First-principles data

r²SCAN run on AlN (space group P6₃mc), ordered alloy formed by replacing 1 out of every 8 Al atoms with Sn, wurtzite phase, neutral Al₇SnN₈ cell with P3m1 symmetry finished: lattice constant a_avg expressed for the parent unit cell = 3.163 Å, average lattice parameter c referred to the host unit cell = 5.141 Å, solute-induced change in volume ΔV per atom of tin, referenced to the pure matrix = 12.0 Å^3